Simulation summary

| Compound | System | Theory | Shortest O_ads–C_surf bond distance [Å] | Largest adsorption-induced change in O-H bond length [Å] |
|---|---|---|---|---|
| graphite(0001) with adsorbed OH | coverage 0.77 per nm², intact | r2SCAN+rVV10 | 1.49 | -0.006 |